DFT results

crystal  symmetry  theory  volume [Å³ per atom]
Co1 Nb2 Ni3  R-3m, No. 166  r²SCAN  12.6